Computed values

otavite (CdCO3) (space group R-3c), -0.75% biaxial strain in the (10-10) plane
functional: PBEsol
theoretical smallest direct gap: 3.806 eV

SnO, sheet
functional: LDA
theoretical smallest direct gap: 2.807 eV

ordered Hf0.5Zr0.5S2 (space group #115)
functional: PBE
theoretical smallest direct gap: 0.869 eV

ordered Ca0.5Sr0.5HfO3 (space group #123)
functional: LDA
theoretical smallest direct gap: 3.872 eV